Calculated properties

With hybrid DFT (HSE06), we obtain for RbGaGe4Se10 (Pc) a theoretical direct gap Eg^dir of 1.87 eV and a theoretical fundamental gap including spin–orbit effects of 1.67 eV.